crystal; space group; case; method; E − E(P1 order, 67% unlike pairs) [meV/atom]
Zn5Te2SSe2; P1; P1 order with 50% unlike pairs; DFT-r2SCAN; 1.483